DFT results

## Cd2GeSe4 (space group I-42m, #121)
LAK results
remark: doubtful: it includes the strain energy of another functional's geometry
energy per atom referenced to the Aem2 structure: -75.66 meV/atom